DFT results

AlAs3Ga5P3 (Pm), substitutional Si impurity at the As site (Si(As)) (site 2 of 3), 1 in 6 | PET-OMat-S (machine-learned potential) | substitution energy E_sub: 1.36 eV
(001)-oriented HfO4V surface (P21), 5.0 Å film | HSE | electron affinity χ: 2.55 eV
(100)-oriented BaHfTe3 surface (Pnma), 8.0 Å film | GGA-PBEsol | calculated minimum direct band gap: 0.924 eV
LiInW2O6 (Fm-3m) | PET-MAD-S 1.6 (machine-learned potential) | B0: 219 GPa